First-principles data

Cu$_{3}$YTe$_{3}$ (R$\bar{3}$), neutral Cu-site vacancy, vs. pure elements, 28 atoms/cell by GGA-PBE (remark: doubtful: it includes the strain energy of another functional's geometry) → defect formation enthalpy ΔH$_{f}$ -0.34 eV
2H-AlP(10$\bar{1}$0), film thickness 10.0 Å by HSE06@PBE → calculated E$_{g}$^dir 2.768 eV; vs experiment: bulk AlP (cubic, F-43m): smallest direct gap = 3.6 eV (4.2 K, at Γ point)
MoSSe (Cm), atomically thin sheet, layer number N = 1 by PBE+D3(BJ) → electron affinity χ 3.86 eV
FeSi-type CoSi, neutral Co-site vacancy, 32-atom supercell, Co-rich conditions by WC (remark: doubtful: it includes the strain energy of another functional's geometry) → defect formation enthalpy ΔH$_{f}$ 1.49 eV
ScS (R$\bar{3}$m), Se-for-S substitution, +3% biaxial strain in the (111) plane, 1/16 doping by GGA-PBE → lattice parameter a 3.803 Å, c-axis lattice parameter 8.830 Å, mean dopant–neighbour distance over the 6 closest atoms 2.759 Å, relative variation of the volume per atom 0.682 %
Hg$_{4}$CdS$_{5}$ (F222) by HSE → calculated energy band gap 0.63 eV
SnSi(1 0 0) (Pmma), 6.4 Å film with H-terminated surfaces by GGA-PBE → z$_{max}$ − z$_{min}$ of the non-H nuclei in the slab 4.461 Å, smallest separation between two non-hydrogen atoms 2.368 Å
NaBH4 (P42/nmc), (001) surface, 11.6 Å film by GGA-PBEsol → ionisation energy 6.75 eV
hcp Re (P63/mmc), Mo substituting for Re, 1 in 36 by r²SCAN → D(E) averaged from about 0.4 eV below to about 0.4 eV above E$_{F}$ 0.804 states/eV per atom
SnGeSb$_{2}$(1 1 0) (I$\bar{4}$2d), film thickness 5.7 Å by DFT-LDA → E$_{surf}$ 0.36 J/m^2
BiLi$_{3}$(10$\bar{1}$1) (P6$_{3}$/mmc), film thickness 11.2 Å by GGA-PBE → ionisation energy 3.26 eV; vs experiment: BiLi3 (Fm-3m): ionisation energy = 3.6 eV (photoemissive threshold)
NiPd$_{2}$IrGe$_{2}$ (P2$_{1}$/m), neutral antisite Pd on the Ge sublattice (next to 3 Ir, 1 Ni and 5 Pd), vs. pure elements, 24 atoms/cell by MACE-MPA-0 (machine-learned potential) → defect formation enthalpy ΔH$_{f}$ 1.80 eV
Al4P3As (Amm2), Sn substituting for Al (next to 1 As and 3 P), 1 in 16 by DFT-LDA → substitutional energy 1.83 eV
YNiSi3 (Cmmm), (100) surface, 7.8 Å film by r²SCAN → D(E) averaged from about 0.2 eV below to about 0.2 eV above E$_{F}$ 0.419 states/eV per atom
NbSiC2 (P3m1) by GGA-PBEsol → D(E) averaged from about 0.4 eV below to about 0.4 eV above E$_{F}$ 0.366 states/eV per atom
Sn$_{2}$SeS$_{3}$ (P$\bar{3}$m1), atomically thin sheet, 3 monolayers by PBE+D3(BJ) → cleavage energy E$_{cl}$ 0.37 J/m^2
MgPbSeTe (R3m), neutral Te vacancy, 28-atom cell by r²SCAN → average displacement of first-nearest-neighbor atoms away from the defect site -0.075 Å, greatest distance moved by any host atom 0.397 Å
GaAl$_{2}$P$_{3}$ (P3m1) by DFT-LDA → calculated maximum bandgap in the neighbourhood of the Fermi energy 1.506 eV, calculated energy gap between occupied and unoccupied states 1.506 eV
LiO$_{4}$I (I4$_{1}$/a), atomically thin sheet, layer number N = 1 by PBEsol+D3 → orientationally averaged effective hole mass (harmonic average) 2.497 m_e
PtK$_{2}$C$_{2}$(11$\bar{2}$0) (P$\bar{3}$m1), film thickness 10.4 Å by r²SCAN → E$_{surf}$ 0.40 J/m^2
NbZrHf$_{2}$Pb$_{4}$O$_{12}$ (I4/mmm) by MACE-MPA-0 (machine-learned potential) → formation energy from the elements -2.52 eV atom⁻¹
Sc$_{5}$YN$_{6}$(0 1 0) (Cmmm), film thickness 20.4 Å by PET-MAD-S 1.6 (machine-learned potential) → E$_{surf}$ 1.60 J/m^2
wurtzite-derived ZnSiN$_{2}$(1 0 0), film thickness 5.3 Å by GGA-PBE → ionisation energy 5.46 eV
Cu$_{2}$As (P4/nmm) by revPBE → D(E) averaged from about 0.4 eV below to about 0.4 eV above E$_{F}$ 0.315 states/eV per atom
SnTaBa$_{2}$O$_{6}$ (Fm$\bar{3}$m) by GGA-PBE → atomic volume 15.6 A^3/atom
Si$_{3}$Ge$_{5}$ (P$\bar{4}$3m) by GGA-PBEsol → calculated energy band gap 0.17 eV
Mo$_{2}$W(0 0 1) (Fmmm), film thickness 19.9 Å by r²SCAN (remark: doubtful: it includes the strain energy of another functional's geometry) → E$_{surf}$ 3.06 J/m^2
CuPt (P$\bar{6}$m2) by GGA-PBE (remark: doubtful) → D(E) averaged from about 0.2 eV below to about 0.2 eV above E$_{F}$ 0.441 states/eV per atom
Al$_{2}$Zr$_{5}$C$_{3}$ (C2/m), neutral B at an interstitial site, cell size N$_{atoms}$ = 30 by GGA-PBEsol → D(E) averaged from about 0.4 eV below to about 0.4 eV above E$_{F}$ 0.303 states/eV per atom
MoWSi$_{4}$(1 0 0) (C2/m), film thickness 15.6 Å by GGA-PBEsol → WF 4.52 eV
RbKW2O6 (Fm-3m) by GGA-PBEsol → atomic volume 12.2 A^3/atom
KSbO$_{2}$(0 0 1) (C2/c), film thickness 6.9 Å by HSE → ionisation energy 5.19 eV